Relaxed structures from a DFT study of CH3NCH2 adsorbed on Si-terminated NbSi2(10-12) precovered with 5.9 N per nm²

They can include metastable forms and reference structures, such as a clean host or a free molecule. Learned potentials proposed many of the starting structures, and made any amorphous part.

A slab (N9Nb27Si60), relaxed in rev-vdW-DF2 with the first 45 atoms held:
96
Lattice="14.3393 0 0 -4.658 10.7008 0 0 0 22.5" pbc="T T F"
Si 10.837 1.617 6
Si 6.56 2.243 6.037
Si -0.275 5.184 6
Si 9.787 5.81 6.037
Si 2.952 8.751 6
Si -1.325 9.377 6.037
Si 13.782 0.504 6.487
Si 2.67 4.071 6.487
Si 5.897 7.638 6.487
Nb 8.364 0.541 6.881
Si 4.105 1.081 6.863
Nb 11.592 4.108 6.881
Si 7.332 4.648 6.863
Nb 0.479 7.674 6.881
Si 10.559 8.215 6.863
Nb 0.284 2.986 7.313
Nb 3.511 6.553 7.313
Nb 6.738 10.12 7.313
Nb 1.702 0.082 7.744
Nb 4.929 3.648 7.744
Nb 8.156 7.215 7.744
Si 9.119 3.031 7.763
Si -1.993 6.598 7.763
Si 1.234 10.165 7.763
Si 12.238 1.901 8.138
Si 1.126 5.468 8.138
Si 4.353 9.035 8.138
Si 6.803 2.023 8.588
Si 2.526 2.649 8.626
Si 10.03 5.59 8.588
Si 5.753 6.216 8.626
Si -1.082 9.157 8.588
Si 8.981 9.783 8.626
Si 9.748 0.911 9.076
Si -1.364 4.478 9.076
Si 1.863 8.045 9.076
Nb 4.331 0.947 9.47
Si 0.071 1.487 9.451
Nb 7.558 4.514 9.47
Si 3.298 5.054 9.451
Nb 10.785 8.081 9.47
Si 6.525 8.621 9.451
Nb 10.589 3.393 9.901
Nb -0.523 6.96 9.901
Nb 2.704 10.526 9.901
Nb 11.976 0.467 10.287
Si 5.103 3.477 10.325
Si 8.336 7.003 10.309
Nb 4.098 7.625 10.289
Si -2.756 10.6 10.332
Nb 0.905 4.051 10.357
Si 8.229 2.279 10.719
Si 11.436 5.836 10.721
Si 0.35 9.381 10.673
Si 12.81 3.004 11.219
Si 5.96 6.002 11.182
Si 1.699 6.621 11.177
Si 9.231 9.612 11.153
Si 4.917 10.134 11.203
Si 2.781 2.442 11.256
Si 5.838 1.388 11.537
Si 8.998 4.873 11.678
Si -2.188 8.392 11.662
Nb 0.343 1.336 12.047
Nb 3.525 4.975 12.037
Nb 6.794 8.436 12.002
Si 10.363 1.95 12.136
Si -0.736 5.444 12.129
Si 2.498 9.142 12.138
Nb 6.625 3.789 12.495
Nb 9.699 7.4 12.48
Nb 3.326 0.173 12.693
Si 11.777 0.163 12.889
Nb 7.932 0.903 12.93
Nb 11.241 4.366 12.909
Si 3.978 7.403 12.867
Nb 0.007 8.084 12.879
Si 1.081 4.035 13.04
Si 4.323 2.847 13.229
N 1.586 0.097 13.423
N 7.988 7.38 13.45
Si -2.239 6.756 13.611
Si 6.574 6.41 13.746
Si 9.819 9.908 13.688
N 13.241 0.61 13.762
N 0.438 2.689 13.803
Si 1.942 6.546 13.772
N 5.408 7.935 13.765
Si 5.159 9.778 13.783
Si 13.087 2.482 13.939
Si 9.087 3.514 13.899
N 2.285 4.861 13.916
N -0.004 9.717 13.928
N 7.582 2.707 14.002
Si 5.621 0.426 14.189
N 4.248 1.515 14.26

A slab (N9Nb27Si60), relaxed in rev-vdW-DF2 with the first 45 atoms held:
96
Lattice="14.3393 0 0 -4.658 10.7008 0 0 0 22.5" pbc="T T F"
Si 10.837 1.617 6
Si 6.56 2.243 6.037
Si -0.275 5.184 6
Si 9.787 5.81 6.037
Si 2.952 8.751 6
Si -1.325 9.377 6.037
Si 13.782 0.504 6.487
Si 2.67 4.071 6.487
Si 5.897 7.638 6.487
Nb 8.364 0.541 6.881
Si 4.105 1.081 6.863
Nb 11.592 4.108 6.881
Si 7.332 4.648 6.863
Nb 0.479 7.674 6.881
Si 10.559 8.215 6.863
Nb 0.284 2.986 7.313
Nb 3.511 6.553 7.313
Nb 6.738 10.12 7.313
Nb 1.702 0.082 7.744
Nb 4.929 3.648 7.744
Nb 8.156 7.215 7.744
Si 9.119 3.031 7.763
Si -1.993 6.598 7.763
Si 1.234 10.165 7.763
Si 12.238 1.901 8.138
Si 1.126 5.468 8.138
Si 4.353 9.035 8.138
Si 6.803 2.023 8.588
Si 2.526 2.649 8.626
Si 10.03 5.59 8.588
Si 5.753 6.216 8.626
Si -1.082 9.157 8.588
Si 8.981 9.783 8.626
Si 9.748 0.911 9.076
Si -1.364 4.478 9.076
Si 1.863 8.045 9.076
Nb 4.331 0.947 9.47
Si 0.071 1.487 9.451
Nb 7.558 4.514 9.47
Si 3.298 5.054 9.451
Nb 10.785 8.081 9.47
Si 6.525 8.621 9.451
Nb 10.589 3.393 9.901
Nb -0.523 6.96 9.901
Nb 2.704 10.526 9.901
Nb 11.983 0.456 10.283
Si 5.082 3.462 10.316
Si 8.358 7.005 10.318
Nb 4.096 7.634 10.289
Si -2.756 10.599 10.341
Nb 0.902 4.057 10.365
Si 8.217 2.287 10.72
Si 11.442 5.826 10.696
Si 0.347 9.392 10.659
Si 12.815 3 11.224
Si 5.957 6.03 11.163
Si 1.697 6.621 11.172
Si 9.233 9.587 11.175
Si 4.924 10.149 11.203
Si 2.78 2.454 11.268
Si 5.851 1.4 11.573
Si -2.157 8.414 11.646
Si 8.945 4.858 11.664
Nb 3.523 4.978 12.038
Nb 6.801 8.446 11.991
Nb 0.336 1.331 12.06
Si -0.766 5.436 12.093
Si 2.512 9.138 12.117
Si 10.39 1.911 12.157
Nb 6.573 3.87 12.401
Nb 9.751 7.308 12.574
Nb 3.352 0.198 12.706
Si 11.804 0.159 12.909
Nb 7.957 0.85 12.907
Nb 11.147 4.493 12.907
Si 4.009 7.403 12.854
Nb 0.057 8.095 12.889
Si 1.085 4.025 13.034
Si 4.366 2.849 13.217
N 1.599 0.096 13.416
N 7.993 7.404 13.44
Si 8.875 3.191 13.618
Si 6.606 6.397 13.71
Si 9.843 9.9 13.731
N 13.262 0.599 13.781
N 0.432 2.698 13.817
Si 1.989 6.565 13.76
N 5.431 7.921 13.764
Si 5.164 9.761 13.771
N 2.275 4.874 13.906
Si -1.966 6.946 13.886
N 0.068 9.762 13.888
Si 13.081 2.475 13.974
N 10.867 6.183 14.037
Si 5.68 0.495 14.166
N 4.246 1.518 14.256

A slab (N9Nb27Si60), relaxed in rev-vdW-DF2 with the first 45 atoms held:
96
Lattice="14.3393 0 0 -4.658 10.7008 0 0 0 22.5" pbc="T T F"
Si 10.837 1.617 6
Si 6.56 2.243 6.037
Si -0.275 5.184 6
Si 9.787 5.81 6.037
Si 2.952 8.751 6
Si -1.325 9.377 6.037
Si 13.782 0.504 6.487
Si 2.67 4.071 6.487
Si 5.897 7.638 6.487
Nb 8.364 0.541 6.881
Si 4.105 1.081 6.863
Nb 11.592 4.108 6.881
Si 7.332 4.648 6.863
Nb 0.479 7.674 6.881
Si 10.559 8.215 6.863
Nb 0.284 2.986 7.313
Nb 3.511 6.553 7.313
Nb 6.738 10.12 7.313
Nb 1.702 0.082 7.744
Nb 4.929 3.648 7.744
Nb 8.156 7.215 7.744
Si 9.119 3.031 7.763
Si -1.993 6.598 7.763
Si 1.234 10.165 7.763
Si 12.238 1.901 8.138
Si 1.126 5.468 8.138
Si 4.353 9.035 8.138
Si 6.803 2.023 8.588
Si 2.526 2.649 8.626
Si 10.03 5.59 8.588
Si 5.753 6.216 8.626
Si -1.082 9.157 8.588
Si 8.981 9.783 8.626
Si 9.748 0.911 9.076
Si -1.364 4.478 9.076
Si 1.863 8.045 9.076
Nb 4.331 0.947 9.47
Si 0.071 1.487 9.451
Nb 7.558 4.514 9.47
Si 3.298 5.054 9.451
Nb 10.785 8.081 9.47
Si 6.525 8.621 9.451
Nb 10.589 3.393 9.901
Nb -0.523 6.96 9.901
Nb 2.704 10.526 9.901
Nb 11.972 0.465 10.296
Si 5.095 3.455 10.318
Si 8.346 7.005 10.324
Nb 4.104 7.638 10.332
Si -2.771 10.591 10.347
Nb 0.904 4.063 10.369
Si 8.231 2.276 10.692
Si 11.449 5.822 10.699
Si 0.364 9.393 10.667
Si 5.966 5.964 11.128
Si 12.816 3.009 11.222
Si 1.734 6.631 11.172
Si 9.22 9.582 11.198
Si 4.919 10.159 11.172
Si 2.767 2.442 11.258
Si 5.804 1.343 11.513
Si -2.155 8.41 11.632
Si 8.963 4.843 11.66
Nb 3.548 4.96 12.041
Nb 6.773 8.417 12.022
Nb 0.326 1.338 12.057
Si -0.76 5.455 12.104
Si 2.509 9.114 12.122
Si 10.338 1.944 12.159
Nb 6.645 3.733 12.457
Nb 9.712 7.301 12.633
Nb 3.304 0.183 12.72
Si 11.731 0.15 12.92
Nb 7.894 0.894 12.888
Nb 11.185 4.444 12.908
Nb 0.078 8.069 12.875
Si 4.451 7.432 13.02
Si 1.107 4.093 13.064
Si 4.317 2.823 13.214
N 1.558 0.098 13.44
N 7.882 7.313 13.418
Si 6.593 6.117 13.513
Si 2.166 6.662 13.699
Si 4.936 9.787 13.656
N 13.208 0.651 13.77
N 0.445 2.738 13.81
Si 9.779 9.934 13.779
Si 13.086 2.52 13.915
Si 9.084 3.368 13.922
N 2.309 4.955 13.922
N -0.051 9.726 13.927
N 7.523 2.669 13.981
N 10.878 6.259 13.995
Si -1.891 6.886 13.966
Si 5.602 0.407 14.188
N 4.247 1.518 14.278

A slab (N9Nb27Si60), relaxed in rev-vdW-DF2 with the first 45 atoms held:
96
Lattice="14.3393 0 0 -4.658 10.7008 0 0 0 22.5" pbc="T T F"
Si 10.837 1.617 6
Si 6.56 2.243 6.037
Si -0.275 5.184 6
Si 9.787 5.81 6.037
Si 2.952 8.751 6
Si -1.325 9.377 6.037
Si 13.782 0.504 6.487
Si 2.67 4.071 6.487
Si 5.897 7.638 6.487
Nb 8.364 0.541 6.881
Si 4.105 1.081 6.863
Nb 11.592 4.108 6.881
Si 7.332 4.648 6.863
Nb 0.479 7.674 6.881
Si 10.559 8.215 6.863
Nb 0.284 2.986 7.313
Nb 3.511 6.553 7.313
Nb 6.738 10.12 7.313
Nb 1.702 0.082 7.744
Nb 4.929 3.648 7.744
Nb 8.156 7.215 7.744
Si 9.119 3.031 7.763
Si -1.993 6.598 7.763
Si 1.234 10.165 7.763
Si 12.238 1.901 8.138
Si 1.126 5.468 8.138
Si 4.353 9.035 8.138
Si 6.803 2.023 8.588
Si 2.526 2.649 8.626
Si 10.03 5.59 8.588
Si 5.753 6.216 8.626
Si -1.082 9.157 8.588
Si 8.981 9.783 8.626
Si 9.748 0.911 9.076
Si -1.364 4.478 9.076
Si 1.863 8.045 9.076
Nb 4.331 0.947 9.47
Si 0.071 1.487 9.451
Nb 7.558 4.514 9.47
Si 3.298 5.054 9.451
Nb 10.785 8.081 9.47
Si 6.525 8.621 9.451
Nb 10.589 3.393 9.901
Nb -0.523 6.96 9.901
Nb 2.704 10.526 9.901
Nb 11.985 0.477 10.302
Si 5.121 3.443 10.333
Nb 0.873 4.044 10.301
Si 8.348 7.01 10.333
Nb 4.1 7.611 10.302
Si -2.764 10.577 10.333
Si 8.228 2.263 10.677
Si 11.454 5.83 10.677
Si 0.342 9.397 10.677
Si 2.782 2.463 11.206
Si 12.813 3.001 11.184
Si 6.01 6.03 11.207
Si 1.7 6.568 11.184
Si 9.237 9.597 11.207
Si 4.928 10.135 11.184
Si 5.705 1.337 11.657
Si 8.932 4.903 11.656
Si -2.18 8.47 11.655
Nb 0.347 1.337 12.014
Nb 3.574 4.904 12.015
Nb 6.801 8.472 12.015
Si 10.357 1.977 12.139
Si -0.755 5.543 12.139
Si 2.472 9.111 12.138
Nb 3.285 0.21 12.579
Nb 6.512 3.776 12.579
Nb 9.739 7.343 12.58
Si 11.855 0.247 12.909
Nb 7.95 0.93 12.888
Si 0.743 3.814 12.909
Nb 11.177 4.497 12.888
Si 3.97 7.381 12.909
Nb 0.065 8.065 12.889
N 1.563 0.419 13.5
N 4.791 3.986 13.499
N 8.017 7.553 13.5
Si 1.95 6.267 13.75
N 13.274 0.858 13.801
Si 13.062 2.701 13.75
N 2.162 4.424 13.8
N 5.388 7.993 13.801
Si 5.177 9.835 13.75
Si 9.086 3.504 13.893
Si -2.027 7.07 13.893
Si 1.201 10.638 13.893
N 7.614 2.682 13.995
Si 3.44 3.016 13.964
N 10.841 6.249 13.995
Si 6.666 6.585 13.967
N -0.27 9.814 13.995
Si 9.894 10.151 13.964

A slab (C2H5N10Nb27Si60), relaxed in rev-vdW-DF2 with the first 45 atoms held:
104
Lattice="14.3393 0 0 -4.658 10.7008 0 0 0 25" pbc="T T F"
Si 10.837 1.617 6
Si 6.56 2.243 6.037
Si -0.275 5.184 6
Si 9.787 5.81 6.037
Si 2.952 8.751 6
Si -1.325 9.377 6.037
Si 13.782 0.504 6.487
Si 2.67 4.071 6.487
Si 5.897 7.638 6.487
Nb 8.364 0.541 6.881
Si 4.105 1.081 6.863
Nb 11.592 4.108 6.881
Si 7.332 4.648 6.863
Nb 0.479 7.674 6.881
Si 10.559 8.215 6.863
Nb 0.284 2.986 7.313
Nb 3.511 6.553 7.313
Nb 6.738 10.12 7.313
Nb 1.702 0.082 7.744
Nb 4.929 3.648 7.744
Nb 8.156 7.215 7.744
Si 9.119 3.031 7.763
Si -1.993 6.598 7.763
Si 1.234 10.165 7.763
Si 12.238 1.901 8.138
Si 1.126 5.468 8.138
Si 4.353 9.035 8.138
Si 6.803 2.023 8.588
Si 2.526 2.649 8.626
Si 10.03 5.59 8.588
Si 5.753 6.216 8.626
Si -1.082 9.157 8.588
Si 8.981 9.783 8.626
Si 9.748 0.911 9.076
Si -1.364 4.478 9.076
Si 1.863 8.045 9.076
Nb 4.331 0.947 9.47
Si 0.071 1.487 9.451
Nb 7.558 4.514 9.47
Si 3.298 5.054 9.451
Nb 10.785 8.081 9.47
Si 6.525 8.621 9.451
Nb 10.589 3.393 9.901
Nb -0.523 6.96 9.901
Nb 2.704 10.526 9.901
Nb 11.972 0.472 10.287
Si 5.111 3.478 10.335
Si 8.339 7.012 10.309
Nb 4.111 7.618 10.291
Si -2.753 10.604 10.331
Nb 0.906 4.054 10.358
Si 8.237 2.26 10.707
Si 11.441 5.838 10.721
Si 0.345 9.386 10.672
Si 2.776 2.439 11.247
Si 12.813 3.009 11.221
Si 1.699 6.625 11.184
Si 9.229 9.619 11.156
Si 4.915 10.14 11.193
Si 5.973 5.997 11.252
Si 5.835 1.395 11.531
Si 8.998 4.873 11.687
Si -2.179 8.398 11.652
Nb 0.348 1.342 12.048
Nb 3.526 4.967 12.033
Nb 6.799 8.496 11.959
Si 10.391 1.957 12.131
Si -0.72 5.447 12.136
Si 2.495 9.118 12.115
Nb 6.647 3.735 12.529
Nb 9.7 7.408 12.474
Nb 3.324 0.179 12.702
Si 11.795 0.183 12.878
Nb 7.94 0.891 12.913
Nb 11.239 4.371 12.912
Si 3.967 7.388 12.869
Nb 0.011 8.094 12.88
Si 1.099 4.046 13.049
Si 4.309 2.808 13.192
N 1.586 0.102 13.431
N 7.992 7.346 13.43
Si 6.511 6.528 13.625
Si -2.242 6.747 13.588
Si 9.813 9.918 13.69
N 13.243 0.629 13.769
N 0.444 2.698 13.798
Si 1.926 6.551 13.781
N 5.393 7.96 13.777
Si 5.156 9.804 13.75
Si 13.09 2.508 13.937
N 7.801 2.664 13.879
N 2.291 4.871 13.944
N -0.011 9.719 13.943
Si 8.991 3.924 14.123
Si 5.617 0.426 14.205
N 4.243 1.52 14.287
N 6.593 5.181 14.743
H 4.517 5.07 15.212
C 7.957 5.005 15.334
H 8.418 5.97 15.596
C 5.493 4.896 15.687
H 5.543 3.841 15.993
H 7.859 4.412 16.259
H 5.58 5.536 16.583

A slab (C2H5N10Nb27Si60), relaxed in rev-vdW-DF2 with the first 45 atoms held:
104
Lattice="14.3393 0 0 -4.658 10.7008 0 0 0 25" pbc="T T F"
Si 10.837 1.617 6
Si 6.56 2.243 6.037
Si -0.275 5.184 6
Si 9.787 5.81 6.037
Si 2.952 8.751 6
Si -1.325 9.377 6.037
Si 13.782 0.504 6.487
Si 2.67 4.071 6.487
Si 5.897 7.638 6.487
Nb 8.364 0.541 6.881
Si 4.105 1.081 6.863
Nb 11.592 4.108 6.881
Si 7.332 4.648 6.863
Nb 0.479 7.674 6.881
Si 10.559 8.215 6.863
Nb 0.284 2.986 7.313
Nb 3.511 6.553 7.313
Nb 6.738 10.12 7.313
Nb 1.702 0.082 7.744
Nb 4.929 3.648 7.744
Nb 8.156 7.215 7.744
Si 9.119 3.031 7.763
Si -1.993 6.598 7.763
Si 1.234 10.165 7.763
Si 12.238 1.901 8.138
Si 1.126 5.468 8.138
Si 4.353 9.035 8.138
Si 6.803 2.023 8.588
Si 2.526 2.649 8.626
Si 10.03 5.59 8.588
Si 5.753 6.216 8.626
Si -1.082 9.157 8.588
Si 8.981 9.783 8.626
Si 9.748 0.911 9.076
Si -1.364 4.478 9.076
Si 1.863 8.045 9.076
Nb 4.331 0.947 9.47
Si 0.071 1.487 9.451
Nb 7.558 4.514 9.47
Si 3.298 5.054 9.451
Nb 10.785 8.081 9.47
Si 6.525 8.621 9.451
Nb 10.589 3.393 9.901
Nb -0.523 6.96 9.901
Nb 2.704 10.526 9.901
Nb 11.981 0.487 10.302
Si 5.104 3.446 10.313
Nb 0.868 4.037 10.281
Si 8.347 7.024 10.326
Nb 4.127 7.608 10.319
Si -2.776 10.577 10.33
Si 8.225 2.249 10.675
Si 11.463 5.838 10.679
Si 0.318 9.401 10.71
Si 2.795 2.499 11.161
Si 12.807 2.999 11.179
Si 1.695 6.577 11.207
Si 9.239 9.59 11.172
Si 4.933 10.167 11.199
Si 6.031 6.051 11.332
Si 5.69 1.288 11.661
Si 8.937 4.934 11.662
Si -2.123 8.479 11.687
Nb 0.337 1.315 12.026
Nb 6.859 8.553 11.986
Si 10.383 2.003 12.142
Nb 3.576 4.933 12.059
Si -0.722 5.544 12.114
Si 2.464 9.076 12.128
Nb 3.247 0.304 12.499
Nb 6.492 3.714 12.516
Nb 9.779 7.349 12.522
Si 11.897 0.308 12.886
Nb 7.899 0.986 12.92
Si 0.673 3.747 12.874
Nb 11.169 4.543 12.887
Si 4.182 7.606 12.915
Nb 0.14 7.965 12.905
N 1.56 0.441 13.519
N 4.848 3.788 13.499
N 8.123 7.621 13.518
Si 0.981 10.357 13.635
Si 3.429 2.838 13.71
N 13.272 0.923 13.823
Si 13.014 2.747 13.757
N 2.121 4.197 13.766
N 3.6 6.313 13.817
Si 5.231 10.038 13.787
N 7.793 2.679 13.892
Si 1.912 6.061 13.923
Si -2.031 7.176 13.87
N 5.522 8.23 13.892
Si 8.789 4.087 14.023
N 10.881 6.247 13.991
Si 6.698 6.906 14.042
Si -4.449 10.254 14.139
N 6.86 5.889 15.393
C 8.18 5.229 15.479
H 8.971 5.981 15.626
H 5.595 4.271 15.933
H 4.858 5.886 16.022
C 5.785 5.325 16.197
H 8.168 4.567 16.362
H 6.059 5.39 17.264

A slab (C2H5N10Nb27Si60), relaxed in rev-vdW-DF2 with the first 45 atoms held:
104
Lattice="14.3393 0 0 -4.658 10.7008 0 0 0 25" pbc="T T F"
Si 10.837 1.617 6
Si 6.56 2.243 6.037
Si -0.275 5.184 6
Si 9.787 5.81 6.037
Si 2.952 8.751 6
Si -1.325 9.377 6.037
Si 13.782 0.504 6.487
Si 2.67 4.071 6.487
Si 5.897 7.638 6.487
Nb 8.364 0.541 6.881
Si 4.105 1.081 6.863
Nb 11.592 4.108 6.881
Si 7.332 4.648 6.863
Nb 0.479 7.674 6.881
Si 10.559 8.215 6.863
Nb 0.284 2.986 7.313
Nb 3.511 6.553 7.313
Nb 6.738 10.12 7.313
Nb 1.702 0.082 7.744
Nb 4.929 3.648 7.744
Nb 8.156 7.215 7.744
Si 9.119 3.031 7.763
Si -1.993 6.598 7.763
Si 1.234 10.165 7.763
Si 12.238 1.901 8.138
Si 1.126 5.468 8.138
Si 4.353 9.035 8.138
Si 6.803 2.023 8.588
Si 2.526 2.649 8.626
Si 10.03 5.59 8.588
Si 5.753 6.216 8.626
Si -1.082 9.157 8.588
Si 8.981 9.783 8.626
Si 9.748 0.911 9.076
Si -1.364 4.478 9.076
Si 1.863 8.045 9.076
Nb 4.331 0.947 9.47
Si 0.071 1.487 9.451
Nb 7.558 4.514 9.47
Si 3.298 5.054 9.451
Nb 10.785 8.081 9.47
Si 6.525 8.621 9.451
Nb 10.589 3.393 9.901
Nb -0.523 6.96 9.901
Nb 2.704 10.526 9.901
Nb 11.973 0.481 10.29
Si 5.075 3.459 10.312
Nb 0.894 4.036 10.302
Si 8.338 7.023 10.322
Nb 4.106 7.624 10.341
Si -2.74 10.614 10.331
Si 8.242 2.257 10.693
Si 11.432 5.834 10.714
Si 0.354 9.381 10.675
Si 2.808 2.451 11.21
Si 12.807 3.008 11.229
Si 1.682 6.609 11.173
Si 9.258 9.652 11.153
Si 4.917 10.166 11.215
Si 5.982 6.023 11.383
Si 5.84 1.387 11.511
Si -2.173 8.414 11.639
Si 9.007 4.897 11.664
Nb 0.384 1.391 12.041
Nb 6.84 8.546 11.973
Si 10.387 1.979 12.141
Nb 3.484 4.97 12.059
Si -0.766 5.408 12.068
Si 2.466 9.151 12.173
Nb 6.658 3.684 12.404
Nb 9.724 7.433 12.467
Nb 3.367 0.202 12.695
Si 11.864 0.25 12.88
Nb 7.939 0.924 12.932
Si 1.171 4.142 12.949
Nb 11.225 4.382 12.92
Si 4.1 7.535 12.93
Nb -0.001 8.083 12.9
Si 4.259 2.892 13.274
N 1.627 0.159 13.417
N 8.07 7.55 13.5
Si -2.227 6.755 13.582
Si 9.865 9.97 13.687
N 13.311 0.703 13.772
N 0.534 2.805 13.774
Si 1.716 6.318 13.793
N 5.485 8.15 13.831
Si 5.223 9.966 13.785
Si 13.17 2.59 13.932
N 7.733 2.791 13.855
N 3.44 6.293 13.88
Si 6.634 6.745 13.894
N 0.013 9.727 13.945
Si 5.638 0.438 14.223
Si 8.962 3.983 14.223
N 4.269 1.527 14.273
H 6.155 4.599 15.128
C 6.808 5.466 15.328
N 8.212 5.093 15.355
H 8.961 7.017 15.898
H 10.086 5.656 16.133
C 9.032 5.958 16.201
H 6.484 5.909 16.287
H 8.708 5.868 17.253

A slab (C2H5N10Nb27Si60), relaxed in rev-vdW-DF2 with the first 45 atoms held:
104
Lattice="14.3393 0 0 -4.658 10.7008 0 0 0 25" pbc="T T F"
Si 10.837 1.617 6
Si 6.56 2.243 6.037
Si -0.275 5.184 6
Si 9.787 5.81 6.037
Si 2.952 8.751 6
Si -1.325 9.377 6.037
Si 13.782 0.504 6.487
Si 2.67 4.071 6.487
Si 5.897 7.638 6.487
Nb 8.364 0.541 6.881
Si 4.105 1.081 6.863
Nb 11.592 4.108 6.881
Si 7.332 4.648 6.863
Nb 0.479 7.674 6.881
Si 10.559 8.215 6.863
Nb 0.284 2.986 7.313
Nb 3.511 6.553 7.313
Nb 6.738 10.12 7.313
Nb 1.702 0.082 7.744
Nb 4.929 3.648 7.744
Nb 8.156 7.215 7.744
Si 9.119 3.031 7.763
Si -1.993 6.598 7.763
Si 1.234 10.165 7.763
Si 12.238 1.901 8.138
Si 1.126 5.468 8.138
Si 4.353 9.035 8.138
Si 6.803 2.023 8.588
Si 2.526 2.649 8.626
Si 10.03 5.59 8.588
Si 5.753 6.216 8.626
Si -1.082 9.157 8.588
Si 8.981 9.783 8.626
Si 9.748 0.911 9.076
Si -1.364 4.478 9.076
Si 1.863 8.045 9.076
Nb 4.331 0.947 9.47
Si 0.071 1.487 9.451
Nb 7.558 4.514 9.47
Si 3.298 5.054 9.451
Nb 10.785 8.081 9.47
Si 6.525 8.621 9.451
Nb 10.589 3.393 9.901
Nb -0.523 6.96 9.901
Nb 2.704 10.526 9.901
Nb 11.976 0.47 10.301
Si 5.109 3.458 10.331
Nb 0.895 4.049 10.319
Si 8.355 7.026 10.324
Nb 4.096 7.632 10.306
Si -2.757 10.599 10.335
Si 8.239 2.259 10.707
Si 11.457 5.818 10.694
Si 0.361 9.394 10.655
Si 2.792 2.433 11.193
Si 12.829 3.013 11.219
Si 5.979 6 11.24
Si 1.697 6.623 11.189
Si 9.234 9.605 11.196
Si 4.915 10.144 11.196
Si 5.829 1.385 11.527
Si -2.155 8.414 11.615
Si 8.951 4.864 11.668
Nb 0.366 1.374 12.049
Nb 3.524 4.944 11.985
Nb 6.797 8.514 11.957
Si -0.738 5.446 12.105
Si 2.47 9.108 12.15
Si 10.385 1.96 12.154
Nb 6.62 3.733 12.537
Nb 9.747 7.311 12.618
Nb 3.336 0.209 12.701
Si 11.827 0.226 12.905
Nb 7.927 0.879 12.905
Nb 11.209 4.438 12.898
Si 3.904 7.325 12.9
Nb 0.017 8.095 12.865
Si 1.248 4.156 12.975
Si 4.189 2.902 13.275
N 1.596 0.142 13.427
N 7.968 7.409 13.422
Si 6.515 6.536 13.61
Si 1.818 6.384 13.724
Si 5.15 9.786 13.729
N 13.274 0.737 13.784
N 0.558 2.824 13.773
N 5.352 7.922 13.773
Si 9.823 9.986 13.79
Si 13.184 2.622 13.919
N 7.749 2.65 13.885
N -0.039 9.752 13.921
N 10.826 6.241 14.009
Si -1.899 6.778 13.975
Si 8.949 3.895 14.096
Si 5.606 0.442 14.199
N 4.245 1.551 14.286
N 6.598 5.202 14.744
C 7.972 5.018 15.313
H 4.542 5.184 15.26
H 8.457 5.979 15.538
C 5.518 4.977 15.721
H 5.531 3.926 16.049
H 7.881 4.447 16.252
H 5.647 5.634 16.599

A slab (N9Nb27Si60), relaxed in rev-vdW-DF2 with the first 45 atoms held:
96
Lattice="14.3393 0 0 -4.658 10.7008 0 0 0 25" pbc="T T F"
Si 10.837 1.617 6
Si 6.56 2.243 6.037
Si -0.275 5.184 6
Si 9.787 5.81 6.037
Si 2.952 8.751 6
Si -1.325 9.377 6.037
Si 13.782 0.504 6.487
Si 2.67 4.071 6.487
Si 5.897 7.638 6.487
Nb 8.364 0.541 6.881
Si 4.105 1.081 6.863
Nb 11.592 4.108 6.881
Si 7.332 4.648 6.863
Nb 0.479 7.674 6.881
Si 10.559 8.215 6.863
Nb 0.284 2.986 7.313
Nb 3.511 6.553 7.313
Nb 6.738 10.12 7.313
Nb 1.702 0.082 7.744
Nb 4.929 3.648 7.744
Nb 8.156 7.215 7.744
Si 9.119 3.031 7.763
Si -1.993 6.598 7.763
Si 1.234 10.165 7.763
Si 12.238 1.901 8.138
Si 1.126 5.468 8.138
Si 4.353 9.035 8.138
Si 6.803 2.023 8.588
Si 2.526 2.649 8.626
Si 10.03 5.59 8.588
Si 5.753 6.216 8.626
Si -1.082 9.157 8.588
Si 8.981 9.783 8.626
Si 9.748 0.911 9.076
Si -1.364 4.478 9.076
Si 1.863 8.045 9.076
Nb 4.331 0.947 9.47
Si 0.071 1.487 9.451
Nb 7.558 4.514 9.47
Si 3.298 5.054 9.451
Nb 10.785 8.081 9.47
Si 6.525 8.621 9.451
Nb 10.589 3.393 9.901
Nb -0.523 6.96 9.901
Nb 2.704 10.526 9.901
Nb 11.98 0.464 10.298
Si 5.103 3.46 10.326
Nb 0.892 4.051 10.319
Si 8.349 7.009 10.323
Nb 4.089 7.639 10.305
Si -2.76 10.595 10.335
Si 8.229 2.278 10.718
Si 11.455 5.82 10.689
Si 0.365 9.393 10.655
Si 2.791 2.437 11.201
Si 12.829 3.013 11.216
Si 5.958 5.997 11.187
Si 1.7 6.624 11.185
Si 9.238 9.601 11.192
Si 4.915 10.141 11.212
Si 5.839 1.381 11.528
Si -2.158 8.412 11.619
Si 8.955 4.856 11.657
Nb 0.362 1.369 12.046
Nb 3.518 4.948 11.986
Nb 6.786 8.45 12.001
Si -0.756 5.448 12.097
Si 10.36 1.939 12.158
Si 2.481 9.12 12.164
Nb 6.623 3.775 12.517
Nb 9.745 7.308 12.613
Nb 3.341 0.207 12.69
Si 11.817 0.199 12.92
Nb 7.919 0.88 12.921
Nb 11.2 4.443 12.904
Si 3.931 7.335 12.901
Nb 0.024 8.091 12.865
Si 1.235 4.157 12.976
Si 4.206 2.936 13.295
N 1.602 0.134 13.418
N 7.968 7.408 13.425
Si 1.842 6.389 13.714
N 13.278 0.72 13.778
N 0.555 2.82 13.776
Si 6.574 6.414 13.764
N 5.375 7.913 13.763
Si 5.152 9.77 13.768
Si 9.832 9.975 13.787
Si 13.183 2.603 13.9
Si 9.119 3.325 13.93
N -0.026 9.752 13.911
N 7.524 2.718 14.008
N 10.844 6.245 13.996
Si -1.914 6.848 13.971
Si 5.616 0.445 14.173
N 4.26 1.551 14.249
